{"formula": "bare Al(111)", "case": "surface Al atom (bonded to 6 Al, and to 2 O of the adsorbate; 0.4 Å above the adsorbate-free surface's top heavy atom) beside reacted H2O2 (split into H2O (on Al) and O (on Al)), coverage 0.91 per nm²", "xc": "r²SCAN on r²SCAN+rVV10 geometries", "remark": "other products may be lower", "Bader charge on Al in the ground state [e]": 1.07, "final-state partial charge on Al from Bader analysis, including the charge of the core hole [e]": 0.12}